First-principles data

[PBEsol] magnesium zinc cadmium oxide (MgZnCdO3) (P1) (remark: doubtful): static dielectric constant ε0 = 9.3
[PBEsol] sodium rhodium sulfide (NaRhS2) (R-3m) (remark: doubtful): static dielectric constant ε0 = 14.9
[r2SCAN] K2MgGeSe4 (I-42m): static dielectric constant ε0 = 7.9
[PBEsol] BiTeF (P63mc): static dielectric constant ε0 = 32.0
[PBEsol] barium zirconium lead oxide (Ba4Zr3PbO12) (Im-3m): static dielectric constant ε0 = 61.5
[r2SCAN] zircon-type LuAsO4, under an applied pressure of 6 GPa: static dielectric constant ε0 = 9.1
[r2SCAN] Ga2SeTe2 (Imm2): static dielectric constant ε0 = 11.4
[r2SCAN] BeAl2SiAs4 (I-42m): static dielectric constant ε0 = 10.6
[r2SCAN] CdY4Se7 (Cm): static dielectric constant ε0 = 20.8
[r2SCAN] PbB2S4 (I422): static dielectric constant ε0 = 25.9
[r2SCAN] Ba2MgS2Br2 (I4/mmm), -1% (100) biaxial strain: static dielectric constant ε0 = 12.5
[r²SCAN+D3(BJ)-ATM] Rb2TlSbO4 (Imm2), keeping the Rb2TlPO4 lattice: static dielectric constant ε0 = 10.4